Simulation summary

| Crystal | Space group | Case | Theory | Result |
|---|---|---|---|---|
| epsilon-Ag$_{2}$V$_{4}$O$_{11}$ | - | uniaxial ε_[001] = +3%, ε$_{⊥}$ = 0 | MACE-MPA-0 (machine-learned potential) | elastic strain energy 3.187 meV per atom; σ (uniaxial, tension positive) 2.587 GPa |
| PdAu4 | C2/m | -3% biaxial strain in the (010) plane | MACE-MPA-0 (machine-learned potential) | elastic strain energy 12.91 meV per atom; mean in-plane stress σ$_{∥}$ (positive = tensile) -3.674 GPa |
| Fe$_{3}$PtNi$_{4}$ intermetallic | R$\bar{3}$m | (0001)-plane biaxial strain: +2.25% | EAM (force field) | elastic strain energy 11.23 meV per atom; mean in-plane stress σ$_{∥}$ (positive = tensile) 6.629 GPa |
| anhydrite (CaSO$_{4}$) | Cmcm | (010)-plane biaxial strain: -4.5% | PET-MAD-S 1.6 (machine-learned potential) | elastic strain energy 27.96 meV per atom; mean in-plane stress σ$_{∥}$ (positive = tensile) -8.567 GPa |